AlBN$_2$ [P3m1], neutral H interstitial, -1% biaxial (0001) strain, 36-atom supercell, elemental reference states
functional: r2SCAN
remark: doubtful: it includes the strain energy of another functional's geometry
ΔE$_f$: 2.07 eV

VW$_2$N$_3$ [R32], neutral W on the vanadium site, 24-atom cell, μ$_i$ = μ$_i$(pure element)
functional: RPBE
remark: doubtful: it includes the strain energy of another functional's geometry
ΔE$_f$: 3.35 eV

MgSc7 [P-6m2], neutral Sc vacancy (site 3 of 3), 24-atom cell, Sc-rich
functional: SevenNet-l3i5 (machine-learned potential)
ΔE$_f$: 1.80 eV

ordered Sn$_{0.5}$Ge$_{0.5}$Si$_2$N$_4$ [Pm], neutral vacant Si site (site 4 of 4), 28-atom cell, μ$_i$ = μ$_i$(pure element)
functional: PBE
ΔE$_f$: 10.75 eV

YLuCl$_6$ [P-6], neutral Y interstitial, 24-atom cell, μ$_i$ = μ$_i$(pure element)
functional: r2SCAN
ΔE$_f$: 1.97 eV

β-Si$_3$N$_4$, neutral vacant N site (site 1 of 2), 28-site supercell, μ_Si at the Si-rich limit
functional: PBEsol
ΔE$_f$: 3.64 eV

YSc$_5$N$_6$ [P-3m1], neutral vacant N site (site 2 of 3), 36-atom cell, μ$_i$ = μ$_i$(pure element)
functional: MACE-MPA-0 (machine-learned potential)
ΔE$_f$: 2.95 eV

In$_2$GaAs$_3$ [P3m1], neutral H interstitial, 24-atom cell, μ$_i$ = μ$_i$(pure element)
functional: revPBE
remark: doubtful: it includes the strain energy of another functional's geometry
ΔE$_f$: 1.54 eV